Simulation summary

v2-sregTM predicts that CaLaSe₂ in P4/mmm, #123 (+0.75% biaxial strain in the (001) plane) has a DOS within ~0.2 eV of EF of 0.361 states/eV per atom and a mean Fermi velocity ⟨vF⟩ of 6.798 10⁵ m/s.